* diamond cubic silicon (Fd-3m, #227), F_i-Sn_Si, charge 0, spin 1/2, about Cs symmetry, nucleus: Si with 3 Si at 2.33 Å and 1 Sn at 2.51 Å, 2.51 Å from the atom with the most spin: PBEsol on HSE06 geometries (remark: this charge is never the stable one; probably depends on the cell's size) net spin on the atom (in its Voronoi cell) 0.036 electrons
* ferroelectric orthorhombic hafnia, V_Hf, charge -3, spin 1/2, about C1 symmetry, nucleus: Hf with 7 O at 2.00 to 2.31 Å, 4.15 Å from the atom with the most spin: r2SCAN on HSE06 geometries (remark: this charge is never the stable one; the electron may be partly the host's own) net spin on the atom (in its Voronoi cell) 0.007 electrons
* β-silicon nitride (P63/m, #176), Au_i, charge 0, spin 1/2, about C3h symmetry, nucleus: Si with 4 N at 1.72 to 1.75 Å, 3.09 Å from the atom with the most spin, mean of 6 alike: HSE06 hybrid DFT net spin on the atom (in its Voronoi cell) 0.002 electrons
* 4H-silicon carbide, Ni_i, 4H polytype, charge +1, spin 1/2, about Cs symmetry, nucleus: Si with 4 C at 1.85 to 1.89 Å, 3.79 Å from the atom with the most spin, mean of 2 alike: DD-PBE0 on HSE06 geometries net spin on the atom (in its Voronoi cell) 0.011 electrons
* alpha-quartz silica (P3221, #154), F_O-As_Si, charge -1, spin 1/2, about C1 symmetry, nucleus: F with 1 Si at 1.58 Å, part of the defect, 2.83 Å from the atom with the most spin: PBEsol on HSE06 geometries (remark: this charge is never the stable one) net spin on the atom (in its Voronoi cell) 0.033 electrons
* baddeleyite (zirconium dioxide), Cu_Zr, charge -2, spin 1/2, about C1 symmetry, nucleus: Zr with 7 O at 1.99 to 2.29 Å, 3.75 Å from the atom with the most spin: DD-PBE0 on HSE06 geometries net spin on the atom (in its Voronoi cell) 0.006 electrons
* disilicon dinitride oxide (Cmc21, #36), Sb_Si, charge 0, spin 1/2, about C1 symmetry, nucleus: Si with 1 O at 1.63 Å and 3 N at 1.69 to 1.72 Å, 3.07 Å from the atom with the most spin: DD-PBE0 on HSE06 geometries net spin on the atom (in its Voronoi cell) 0.005 electrons
* β-gallium(III) oxide, P_O, charge 0, spin 1/2, on the O site with 3 Ga at a mean 1.91 Å, about Cs symmetry, nucleus: P with 3 Ga at 2.20 to 2.28 Å, part of the defect and with the most spin: r2SCAN on HSE06 geometries (remark: this charge is never the stable one) net spin on the atom (in its Voronoi cell) 0.653 electrons
* zinc-blende SiGe (F-43m), C on Si's site next to a vacancy of Si, an ordered alloy, charge +1, spin 1/2, about Cs symmetry, nucleus: Ge with 1 C at 2.07 Å and 2 Si at 2.47 Å, with the most spin: DD-PBE0 on HSE06 geometries (remark: sensitive to the k-mesh) net spin on the atom (in its Voronoi cell) 0.319 electrons
* rutile titanium dioxide (P42/mnm, #136), Cu_Ti, charge -2, spin 1/2, about C2h symmetry, nucleus: Cu with 6 O at 1.97 to 2.10 Å, part of the defect and with the most spin: HSE06 hybrid DFT net spin on the atom (in its Voronoi cell) 0.778 electrons, net s spin on the atom (in its PAW sphere) 0.009 electrons, net p spin on the atom (in its PAW sphere) -0.002 electrons, net d spin on the atom (in its PAW sphere) 0.778 electrons
* zinc blende indium phosphide, V_P-V_In, charge +1, spin 1/2, about Cs symmetry, nucleus: P with 3 In at 2.51 to 2.53 Å, 3.98 Å from the atom with the most spin, mean of 2 alike: DD-PBE0 on HSE06 geometries net spin on the atom (in its Voronoi cell) 0.032 electrons
* sapphire (aluminum oxide), N_O, charge 0, spin 1/2, about C2 symmetry, nucleus: Al with 5 O at 1.84 to 2.02 Å and 1 N at 2.02 Å, 2.02 Å from the atom with the most spin, mean of 2 alike: DD-PBE0 on HSE06 geometries net spin on the atom (in its Voronoi cell) 0.012 electrons
* bixbyite In2O3 (Ia-3), interstitial N, charge 0, spin 1/2, about C1 symmetry, nucleus: In with 5 O at 2.11 to 2.21 Å and 1 N at 2.40 Å, 2.4 Å from the atom with the most spin: r2SCAN on HSE06 geometries net spin on the atom (in its Voronoi cell) 0.028 electrons
* bixbyite yttria, V_Y, charge +2, spin 3/2, on the Y site with 6 O at a mean 2.28 Å, about C2 symmetry, nucleus: Y with 6 O at 2.18 to 2.62 Å, 4.75 Å from the atom with the most spin, mean of 2 alike: r2SCAN on HSE06 geometries (remark: the state is in doubt; the ground state is unsure) net spin on the atom (in its Voronoi cell) -0.001 electrons
* A-type lanthana, V_O-V_La, charge -2, spin 1/2, on the O site with 4 La at a mean 2.39 Å, about Cs symmetry, nucleus: La with 7 O at 2.36 to 2.75 Å, 5.51 Å from the atom with the most spin: DD-PBE0 on HSE06 geometries net spin on the atom (in its Voronoi cell) 0.001 electrons